Within LAK on r2SCAN geometries, an In atom (bonded to 5 O and 1 H; to 5 O without the defect; 2.26 Å from the defect) at an O vacancy holding one H (charge +1; as H on metal; the missing O was bonded to 4 In; nearest metals In at 2.2 Å, In at 2.3 Å, In at 2.3 Å, In at 2.4 Å and In at 3.6 Å) in indium gallium oxide (amorphous, 3 In per 1 Ga) (remark: such values missed their lab check, which had only other elements; a learned potential made the glass) is found to have a quadrupole coupling C_Q of ¹¹⁵In of -321 MHz.